When BN [Fmm2] (+3% biaxial strain in the (010) plane) is calculated with rev-vdW-DF2, the lowest ω$_{opt}$(Γ) (< 0 if imaginary) is 750.7 cm⁻¹.
When Cu2CaSnSe4 [I-42m] is calculated with MACE-MPA-0 (machine-learned potential), the lowest ω$_{opt}$(Γ) (< 0 if imaginary) is 40.66 cm⁻¹.
We ran SevenNet-0 (machine-learned potential) on YGaN2 [P4/mmm] and found that its lowest ω$_{opt}$(Γ) (< 0 if imaginary) is -237.9 cm⁻¹.
When BaSrOTe [P4/mmm] is calculated with DFT (PBE), the lowest ω$_{opt}$(Γ) (< 0 if imaginary) is -158.1 cm⁻¹.
When Pb$_2$HfTiO$_6$ [I4mm] is calculated with DFT (PBEsol), the lowest ω$_{opt}$(Γ) (< 0 if imaginary) is -31.15 cm⁻¹.
When SrAl2HfO6 [Imm2] is calculated with MACE-MPA-0 (machine-learned potential), the lowest ω$_{opt}$(Γ) (< 0 if imaginary) is -173.5 cm⁻¹.
We ran PET-OMat-S (machine-learned potential) on beta-NiAl (+1.6% biaxial strain in the (111) plane) and found that its lowest ω$_{opt}$(Γ) (< 0 if imaginary) is 268.2 cm⁻¹.
We ran MACE-MPA-0 (machine-learned potential) on Fe$_2$CoPd [Amm2] and found that its lowest ω$_{opt}$(Γ) (< 0 if imaginary) is 97.53 cm⁻¹.